r2SCAN meta-GGA run on intermetallic TiNbRu₂ (P4/mmm, tetragonal), uniaxially strained by -2.25% along [110], zero transverse strain (remark: without LO-TO splitting) finished: top zone-centre optical mode = 313 cm-1
DFT (PBEsol) run on cadmium zinc sulfide (CdZnS₂) (Pm, monoclinic), +0.75% equibiaxial strain in (001) finished: maximum distance from Cd to its first-shell neighbors = 2.537 Å, out-of-plane strain normal to (001) = -0.586 %
r2SCAN meta-GGA run on Ru₃CN₂ (Amm2, orthorhombic), lattice parameters set to Ta₃CN₂ values finished: average nearest-neighbor distance ⟨d_NN⟩ = 1.956 Å, average distance from the Ru site to its first coordination shell = 2.170 Å
MS2 run on PbBr₂ (lead(II) bromide), sheet, +1.2% in-plane biaxial strain finished: strain energy per atom = 0.839 meV atom⁻¹, mean normal membrane stress (tension positive) = 0.233 N/m
SevenNet-l3i5+D3(BJ) (machine-learned potential) run on A-type lanthana, uniaxially strained by +2% along [0001] finished: strain energy per atom = 1.788 meV atom⁻¹, σ (uniaxial, tension positive) = 1.782 GPa
DFT (PBE) run on hafnium zirconium nitride (HfZr₂N₃) (P2₁/m, monoclinic) finished: D(E) averaged from about 0.4 eV below to about 0.4 eV above E_F = 0.321 states/eV per atom, total-energy difference E − E(ordered P2/m) = -2.693 meV atom⁻¹
PBE+D3(BJ) run on α-SnO (P4/nmm), +1.6% biaxial strain in the (001) plane finished: computed bandgap = 0.22 eV; vs experiment: unstrained SnO (P4/nmm): band gap 0.7 eV
DFT (PBE) run on chromium iron carbide (Cr₂Fe₂C) (P4/mmm, tetragonal), uniaxially strained by -1% along [001] (remark: doubtful) finished: cell volume per atom = 10.3 Å^3/atom
r2SCAN meta-GGA run on BaSrHfZrO₆ (F4̄3m, cubic), -1% equibiaxial strain in (001) finished: cell volume per atom = 14.2 Å^3/atom
MACE-MPA-0 (machine-learned potential) run on Ta₆GeSi (Pm3̄, cubic), -2% equibiaxial strain in (001) finished: cell volume per atom = 16.1 Å^3/atom
MACE-MPA-0 (machine-learned potential) run on LaLuIn2O6 (R32), on the lattice of LaBiIn2O6 finished: minimum optical phonon frequency ω_min at the Γ point (imaginary modes negative) = -169.7 cm-1
WC run on GaAlP2 (P-4m2), +3% uniaxial strain along [100] finished: cell volume per atom = 20.6 Å^3/atom
r²SCAN+rVV10 run on BiVN₂Br₂ (Amm2, orthorhombic) (remark: doubtful: it includes the strain energy of another functional's geometry) finished: formation energy per atom = 0.43 eV atom⁻¹
DFT (PBEsol) run on intermetallic Li₃In (Fm3̄m, cubic), lattice parameters set to Li₃Cd values finished: average nearest-neighbor distance ⟨d_NN⟩ = 2.842 Å, In-site bond length averaged over the 8 nearest neighbours = 2.842 Å
r2SCAN meta-GGA run on Sc₂Si₂O₇ (scandium disilicate) (P2₁/m, monoclinic), lattice parameters set to Y₂Si₂O₇ values (remark: without LO-TO splitting) finished: top zone-centre optical mode = 991 cm-1
DFT (PBE) run on K₂NiF₆ (potassium hexafluoronickelate(IV)) (Fm3̄m, cubic), lattice parameters set to Rb₂NiF₆ values (remark: without LO-TO splitting) finished: top zone-centre optical mode = 597 cm-1
PET-OMat-S (machine-learned potential) run on hexagonal close-packed rhenium, uniaxially strained by -0.8% along [11̄00] finished: minimum optical phonon frequency ω_min at the Γ point (imaginary modes negative) = 103.9 cm-1
DFT-LDA run on rocksalt cadmium sulphide (remark: doubtful: it includes the strain energy of another functional's geometry) finished: E − E_WZ = 72.48 meV atom⁻¹
MACE-MPA-0 (machine-learned potential) run on Co₂NCl (P3m1, trigonal) (remark: doubtful: it relaxed to a cell whose proportions differ from the given one's by over 8%) finished: minimum optical phonon frequency ω_min at the Γ point (imaginary modes negative) = 96.57 cm-1
DFT (PBEsol) run on CdZn2O3 (Cm), +1.2% biaxial strain in the (001) plane finished: lattice parameter a = 17.56 Å, length of lattice vector b = 3.354 Å, c lattice constant = 5.785 Å, density ρ = 6.024 g/cm^3, average nearest-neighbor distance ⟨d_NN⟩ = 2.007 Å, minimum first-shell distance around O = 1.938 Å
MACE-MPA-0 (machine-learned potential) run on Al₄P₂AsSb (P4̄2m, tetragonal), uniaxially strained by -1.2% along [110] finished: minimum optical phonon frequency ω_min at the Γ point (imaginary modes negative) = 87.80 cm-1
B3LYP run on Sb₂SSeTe (R3m, rhombohedral), -0.75% equibiaxial strain in (0001) (remark: doubtful: the step to a band edge, which was taken from another method's bands, may not hold here) finished: computed bandgap = 1.09 eV
DFT-LDA run on RuFe3C4 (R3), -1.5% biaxial strain in the (11-20) plane finished: computed minimum vertical band gap = 0.441 eV
DFT (PBE) run on CdPbSeTe (Pmm2, orthorhombic) finished: minimum optical phonon frequency ω_min at the Γ point (imaginary modes negative) = 30.28 cm-1, relative permittivity ε_r (electronic contribution, averaged over directions) = 8.342, n_avg (long-wavelength limit, mean over directions) = 2.888